First-principles data

HfTa3O8 in Pmmm by optB88-vdW → N(E) within ~0.4 eV of EF 0.388 states/eV per atom
pyrite-type PdSb₂ by optB88-vdW → N(E) within ~0.4 eV of EF 0.395 states/eV per atom
NbZrSi₂O₈ in No. 38, at 1.5 GPa by DFT-r2SCAN (remark: doubtful) → N(E) within ~0.4 eV of EF 0.323 states/eV per atom
CuBrCl in No. 44 by DFT (LDA) → N(E) within ~0.4 eV of EF 0.725 states/eV per atom, highest spin magnetic moment among all atomic sites 0.000 Bohr magnetons